Calculated properties

Mg2CdO3 [P-3m1], (10-10) surface, ending in O (out of MgO) over Mg (out of MgO) and CdO / r²SCAN / vertical relaxation of surface oxygen (negative towards the centre of the slab) -0.22 Å
La$_2$Te$_4$O$_{11}$ [#15], (1 0 1) facet, outermost layer Te, subsurface O / r²SCAN / vertical relaxation of surface tellurium (negative towards the centre of the slab) 0.02 Å
CdI2-type MgI2 [P-3m1], (0001) surface, ending in I over Mg / r2SCAN+rVV10 / vertical relaxation of surface iodine (negative towards the centre of the slab) 0.00 Å
copper nickel fluoride (Cu$_2$NiF$_5$) [#63], (1 0 0) facet, outermost layer Cu$_2$NiF$_5$, subsurface Cu$_2$NiF$_5$ / r²SCAN / vertical relaxation of surface copper (negative towards the centre of the slab) 0.02 Å / vertical relaxation of surface nickel (negative towards the centre of the slab) -0.06 Å
Sr2SeS [P4/mmm], (110) surface, ending in Sr2SeS over Sr2SeS / r2SCAN+rVV10 / vertical relaxation of surface selenium (negative towards the centre of the slab) 0.11 Å / vertical relaxation of surface sulfur (negative towards the centre of the slab) -0.09 Å
GaGeTe [R-3m], (0001) surface, ending in Te over Ga / r2SCAN+rVV10 / vertical relaxation of surface tellurium (negative towards the centre of the slab) 0.00 Å
niobium sulfide (NbS) [#187], (0001) facet, outermost layer half a layer of S, subsurface Nb / r²SCAN / vertical relaxation of surface sulfur (negative towards the centre of the slab) -0.14 Å
orthorhombic W$_2$C, (0 1 0) facet, outermost layer W$_2$C, subsurface W$_2$C / r²SCAN / vertical relaxation of surface carbon (negative towards the centre of the slab) 0.12 Å / vertical relaxation of surface tungsten (negative towards the centre of the slab) -0.14 Å